Computed values

According to rVV10, Mn2AsPSe8 [P-1, No. 2] has a density of states within about 0.4 eV of the Fermi level of 0.381 states/eV per atom, a spin polarisation near the Fermi level of 1.64 %, a highest zone-centre vibration of the computed cell of 302.8 cm⁻¹, a largest spin moment on one atom of 2.701 μB and an energy of mixing from MnAsSe4 and MnPSe4 in the C2/m structure of 3.030 meV/atom.